Simulation summary

- Cu4ZnHgGe2S2Se6 [Cm]: PET-OMAD-S (machine-learned potential) volume 21 Å³ per atom
- In3AlN4 [R-3m]: MACE-MPA-0 (machine-learned potential) volume 12 Å³ per atom
- AgMoO6Sr2 [C2/m]: PET-OMat-S (machine-learned potential) volume 14 Å³ per atom
- MgAc2O4 [I4/mmm]: r2SCAN volume 15 Å³ per atom
- PdPt2Sb2 [R-3m]: PBEsol volume 20 Å³ per atom
- BaCa2Mg [P4mm]: PBEsol volume 40 Å³ per atom
- AlPo2Tl [I4/mcm]: r2SCAN volume 34 Å³ per atom
- Mg2Zn3O5 [C2]: r2SCANh volume 12 Å³ per atom
- C2Hf2NZr [Cm]: SevenNet-l3i5 (machine-learned potential) volume 13 Å³ per atom
- As2Sr3 [Immm]: HSE06 volume 40 Å³ per atom
- florenskyite (FePTi): PET-OMat-S (machine-learned potential) volume 12 Å³ per atom
- AuSbSn [Pbca]: PET-MAD-S 1.6 (machine-learned potential) volume 25 Å³ per atom
- Y4HfC3N2 [Cm]: PBEsol volume 14 Å³ per atom
- La2Se3 [R-3c]: HSE06 volume 33 Å³ per atom
- P2SiZn [Fdd2]: PET-OMAD-S (machine-learned potential) volume 19 Å³ per atom
- Cu9Li2Ni [P-3m1]: HSE06 volume 12 Å³ per atom
- Ca2Ga2SrZn2 [R-3m]: r2SCAN volume 26 Å³ per atom
- CaF6He2Zr [Fm-3m]: r2SCAN+D3(BJ)-ATM volume 15 Å³ per atom
- ordered PtS0.25SeTe0.75 [Pm]: BEEF-vdW volume 24 Å³ per atom
- LaCo2Ga5 [Immm]: PBEsol volume 16 Å³ per atom
- NTaTi3 [Pm-3m]: r2SCAN volume 14 Å³ per atom
- FeHfP [Pnma]: PBEsol volume 13 Å³ per atom
- Ca4Ga2In2N3P [I4mm]: r2SCAN volume 19 Å³ per atom
- C16Ca3Mg5 [Fmmm]: HSE06 volume 15 Å³ per atom